Simulation summary

We ran r²SCAN+rVV10 on Na3BS3 (C2/c) and found that its modulus of elasticity in shear is 17 GPa and its Young's modulus of elasticity is 42 GPa.
We ran r²SCAN on SrZn(SO₃)₂ (P2₁/c, No. 14) and found that its modulus of elasticity in shear is 13 GPa and its Young's modulus of elasticity is 33 GPa.
We ran r²SCAN+rVV10 on LiYSc2Te4 (I4/mmm) and found that its modulus of elasticity in shear is 35 GPa and its Young's modulus of elasticity is 87 GPa.
When Er₂Rh₂Al (Immm, No. 71) is calculated with r²SCAN, the modulus of elasticity in shear is 38 GPa and the Young's modulus of elasticity is 102 GPa.
We ran r²SCAN+D4 on Nb₂Te (C2/m, No. 12) and found that its modulus of elasticity in shear is 45 GPa and its Young's modulus of elasticity is 120 GPa.
When LaMg6Sn2 (C2/m) is calculated with r²SCAN, the modulus of elasticity in shear is 20 GPa and the Young's modulus of elasticity is 52 GPa.
We ran r²SCAN on Hf₃Zn₃O (Fd3̄m, No. 227) and found that its modulus of elasticity in shear is 88 GPa and its Young's modulus of elasticity is 219 GPa.
We ran r²SCAN on K₅ScO₄ (Pmmn, No. 59) and found that its modulus of elasticity in shear is 11 GPa and its Young's modulus of elasticity is 30 GPa.
We ran r²SCAN+rVV10 on Sb₈Se₃ (R3̄m, No. 166) and found that its modulus of elasticity in shear is 24 GPa and its Young's modulus of elasticity is 59 GPa.
We ran r²SCAN+rVV10 on rhombohedral Lu₆UO₁₂ and found that its modulus of elasticity in shear is 64 GPa and its Young's modulus of elasticity is 170 GPa.
When MgGa (I4₁/a, No. 88) is calculated with r²SCAN, the modulus of elasticity in shear is 23 GPa and the Young's modulus of elasticity is 61 GPa.
When HgIn₄Te₃ (P2₁/m, No. 11) is calculated with r²SCAN+rVV10, the modulus of elasticity in shear is 16 GPa and the Young's modulus of elasticity is 42 GPa.